Br6 Cs1 Rb3 Tl2 [C2/m, monoclinic] | r²SCAN+rVV10 | average volume per atom 39.8 Å³/atom